DFT results

compound & symmetry & method & K_0 [GPa] \\
\hline
monoclinic W23Rh48Si & Pm & DFT (PBEsol) & 316 \\
cubic Y3Ni6Ge2 & Im-3m & DFT (r2SCAN) & 122 \\
Tl3Cu2Br6 & I4/mmm & DFT (r2SCAN) & 27 \\
rhombohedral Pt7CrN16 & R-3 & DFT (r2SCAN) & 295 \\
trigonal Li3LaBi2 & P-3m1 & DFT (r2SCAN) & 39 \\
trigonal AgBi3Te5 & P3m1 & r2SCAN+rVV10 & 35 \\
monoclinic Pt2Bi3Sb & P2_1 & DFT (r2SCAN) & 97 \\
tetragonal Pt3TlAs & P4/nmm & r2SCAN+rVV10 & 148 \\